{"compound": "Ni3Al", "space_group": "Pm-3m", "system": "N trapped at a vacancy of Ni, N next to 5 Ni", "method": "r2SCAN meta-GGA", "remark": "run without spin, though r2SCAN would give the crystal moments", "shortest N-Ni interatomic distance [Å]": 1.81, "off-centre distance of nitrogen from the closest ideal nickel site (vacated) [Å]": 1.71}